When tetragonal Ti$_2$PtIrCu$_2$Al$_2$ (P-4m2) is calculated with PBEsol, the intrinsic resistivity at 300 K is 86 μΩ cm.
When Hf2InGa (Amm2) is calculated with PBEsol, the intrinsic resistivity at 300 K is 31 μΩ cm.